Simulation summary

Tl4Dy3YS8 (space group R-3m) by r2SCAN+rVV10 → minimum dysprosium–sulfur bond distance d$_{min}$ 2.74 angstrom, minimum yttrium–sulfur bond distance d$_{min}$ 2.75 angstrom, minimum thallium–sulfur bond distance d$_{min}$ 3.21 angstrom
AgGa(SeO4)2 (space group C2/m) by DFT (r2SCAN) → minimum selenium–oxygen bond distance d$_{min}$ 1.61 angstrom, minimum gallium–oxygen bond distance d$_{min}$ 1.93 angstrom, minimum silver–oxygen bond distance d$_{min}$ 2.44 angstrom
LiCuSnO4 (space group C2/m) by DFT (r2SCAN) → minimum copper–oxygen bond distance d$_{min}$ 1.86 angstrom, minimum lithium–oxygen bond distance d$_{min}$ 1.86 angstrom, minimum tin–oxygen bond distance d$_{min}$ 2.02 angstrom
Zn$_8$Sb (space group I4/mmm) by DFT (r2SCAN) → nearest-neighbour Zn–Zn distance 2.60 angstrom, minimum zinc–antimony bond distance d$_{min}$ 2.95 angstrom